Q: What does r²SCAN+rVV10 give for the band of the O-H stretch of hydrogen-bonded OH bonded to Si (one mode per cell) at the reacting site after the step O-H* + (O)2Hf(NEtMe)2* → (O)3Hf(NEtMe)* + HNEtMe (earlier: Hf(NEtMe)4 binds at O-H and loses NEtMe as HNEtMe, then the grafted group loses NEtMe as HNEtMe to another O-H) on SiO₂ (amorphous, surface OH: 4.1 nm⁻²) (1.5 nm² cell) (remark: such values missed their lab check in r2SCAN+rVV10; one small patch, and a learned potential made the glass; the product may have lower forms)?
A: The harmonic frequency ω is 3586 cm⁻¹ and the harmonic wavenumber with deuterium substituted for hydrogen is 2616 cm⁻¹.